Simulation summary

Compound & Space group & Functional & Bulk modulus B [GPa] \\
\hline
CrB-type AlHf & Cmcm & DFT (r2SCAN) & 124 \\
La2PtGa & Amm2 & DFT (r2SCAN) & 67 \\